First-principles data

PET-OMat-S (machine-learned potential) run on In3GaAsSb3 (R3m) finished: volume per atom = 33 Å³/atom